Simulation summary

- GaN, Ag in an interstitial position (Ag_{i}): the study of a defect in DD-RSH-CAM (with r²SCAN's lattice and size correction) deepest defect level from the nearest band edge (DD-RSH-CAM) 0.77 eV
- rutile SnO2 in P42/mnm, Au in an interstitial position (Au_{i}): the study of a defect in DD-RSH-CAM (with r²SCAN's lattice and size correction) deepest defect level from the nearest band edge (DD-RSH-CAM) 1.99 eV